DFT results

[r2SCAN+U] CaNiFeO(PO4)2 (Pnma): formation energy = -2.32 eV per atom
[r²SCAN] Li3Ca2USe6 (C2/m): formation energy = -1.73 eV per atom